Sn2Ge6Se7Te (Cm, no. 8), In incorporated on the Ge sublattice (site 1 of 5), 1 in 12
functional: r2SCAN+rVV10
substitution energy: -0.34 eV

titanium oxide Ti4O7 (P-1, no. 2), Nb incorporated on the Ti sublattice (site 4 of 4), 1 in 16
functional: r2SCAN+rVV10
remark: doubtful: it includes the strain energy of another functional's geometry
substitution energy: 1.95 eV

GaAl5As4Sb2 (P2, no. 3), Mg incorporated on the Al sublattice (site 1 of 3), 1 in 10
functional: r2SCAN
substitution energy: 0.57 eV

barium zirconium ruthenium oxide Ba3ZrRu2O9 (P63/mmc, no. 194), Pb incorporated on the Ru sublattice, 1 in 4
functional: revTPSS
remark: doubtful: it includes the strain energy of another functional's geometry
substitution energy: 1.39 eV